| formula | space group | system | theory | remark | result | lab value |
|---|---|---|---|---|---|---|
| GaCd2AgTe4 | I-42m | Ge_Ga defect, 1-in-4 replacement | HSE06 | - | calculated widest gap near the Fermi level 0.646 eV; calculated gap between filled and empty levels 0.000 eV | - |
| Ga2InP2Sb | Cm | (010) surface plane, t_film = 6.2 Å | sX-LDA | doubtful: it includes the strain energy of another functional's geometry | surface energy 0.79 J/m² | - |
| VRb2F2Cl4 | C2/m | (110) surface plane, t_film = 5.6 Å | PBEsol+SOC | - | magnetic moment 0.11 μB per atom | - |
| AuNb3 | P4/mmm | (110) surface plane, t_film = 7.1 Å | HISS | - | work function 4.43 eV | - |
| CsAgC2 | P42/mmc | neutral H interstitial, 32-atom cell | DD-r²SCANH | doubtful | calculated widest gap near the Fermi level 2.556 eV | - |
| Sn6Ni4Y | I-42m | (001) surface plane, t_film = 4.6 Å | PBEsol | - | density of states within about 0.2 eV of the Fermi level 0.877 states/eV per atom | - |
| Zn4Cu3Pt | Pmma | - | PBEsol | - | density of states within about 0.4 eV of the Fermi level 0.296 states/eV per atom | - |
| SrCaHgAs2 | Cmc21 | (010) surface, 17.0 Å film | HSE06 | - | surface energy 0.73 J/m² | - |
| Fe2CeP2 | I4/mmm | (100) surface plane, t_film = 5.7 Å | r2SCAN | - | mean distance to the nearest neighbour 2.316 Å; distance between the film's outermost nuclei 4.219 Å; shortest distance between two atoms 2.097 Å | - |
| PbGe2Br6 | C2/m | two-dimensional structure, 2-layer-thick film | rVV10 | - | ionization energy 6.79 eV | - |
| MoTiHfSi6 | P2 | Ag_Ti defect, 1-in-4 replacement | SevenNet-l3i5 (machine-learned potential) | - | substitution energy 3.17 eV | - |
| Ir2Hf2La | I4/mmm | La_i⁰ defect, 25 atoms/cell | PBEsol | - | density of states within about 0.4 eV of the Fermi level 0.687 states/eV per atom | - |
| Ni4YAs2 | P42/mnm | (001) surface plane, t_film = 3.7 Å | PBEsol | - | work function 4.25 eV | - |
| ordered Hf0.5Ti0.5Ge2 | C2/m | Ta_Ti defect, 1-in-6 replacement | r2SCAN | - | substitution energy 0.27 eV | - |
| Pb2AcNaS4 | I4/mmm | Cd_Na defect, 1-in-4 replacement | HSE06 | - | calculated widest gap near the Fermi level 1.342 eV; calculated gap between filled and empty levels 0.000 eV | - |
| O3-sodium titanium disulfide | - | (11-20) surface plane, t_film = 13.9 Å | BEEF-vdW | - | density of states within about 0.2 eV of the Fermi level 0.523 states/eV per atom | - |
| Au4Mg6Sr | P-6m2 | V_Mg⁰ defect (11-fold site), 33-atom cell, μi = μi(pure element) | PBEsol+D3(BJ) | doubtful: it includes the strain energy of another functional's geometry | formation energy 2.01 eV | - |
| GaInPSb | P3m1 | Si_P defect, 11.1% Si substitution | rSCAN | - | density of states within about 0.4 eV of the Fermi level 0.130 states/eV per atom | - |
| InSbTe2 | - | S_Te defect (5-fold site) in a sheet, 1-in-16 replacement | r2SCAN | doubtful: it includes the strain energy of another functional's geometry | substitution energy -0.23 eV | - |
| InAs (indium monoarsenide) | - | B_In defect, 1-in-16 replacement | HSE06 | - | calculated widest gap near the Fermi level 0.421 eV; calculated gap between filled and empty levels 0.421 eV | undoped InAs (zincblende, F-43m): band gap 0.35 eV (298 K, direct) |
| ordered Zr0.5Ti0.5F3 | R-3m | - | PBEsol | - | density of states within about 0.4 eV of the Fermi level 0.466 states/eV per atom; largest spin moment on one atom 1.151 μB | - |
| Sn4AgNi2 | C2/m | - | MACE-MPA-0 (machine-learned potential) | - | volume 20.6 Å³ per atom | - |
| GaMgAs | C2 | (001) surface plane, t_film = 15.0 Å | HISS+SOC | doubtful: the cells may differ in a second way, such as a distortion that only some of them made, so their differences needn't come from the stated change | calculated band gap 0.00 eV | - |
| V2Nb | P63/mmc | (10-10) surface plane, t_film = 8.7 Å | PBEsol | - | surface energy 2.81 J/m² | - |
| CrZnScO4 | Imma | - | r2SCAN | - | largest spin moment on one atom 2.544 μB | - |
| Cu2LiKBr4 | I222 | Na_Li defect, 1-in-4 replacement | r2SCAN | - | lattice constant a 6.891 Å; lattice constant b 7.867 Å; lattice constant c 8.368 Å; mean distance from the doped site to its 4 nearest neighbours 2.787 Å; change in volume per atom 1.828 % | - |
| Hf3N4 (trihafnium tetranitride) | R-3m | (11-20) surface plane, t_film = 8.5 Å | r²SCAN+SOC | doubtful: it includes the strain energy of another functional's geometry | surface energy 2.39 J/m² | - |
| Fe7W6 mu phase | - | (10-11) surface plane, t_film = 4.0 Å | PBEsol | - | density of states within about 0.2 eV of the Fermi level 1.232 states/eV per atom; spin polarisation near the Fermi level -5.44 %; largest spin moment on one atom 2.353 μB | - |
| AuNi2PtSc4 | R-3m | (11-20) surface plane, t_film = 9.1 Å | PET-OMat-S (machine-learned potential) | - | surface energy 1.09 J/m² | - |
| CoPt3Ni3 | Imm2 | - | r2SCAN | - | volume 12.9 Å³ per atom | - |
| Pd5Pt | C2/m | - | r2SCAN | - | lattice constant a 4.794 Å; lattice constant b 8.299 Å; lattice constant c 4.786 Å | - |
| IrBiS | Pca21 | (100) surface, 9.2 Å film | HSE06 | doubtful: it includes the strain energy of another functional's geometry | surface energy 1.01 J/m² | - |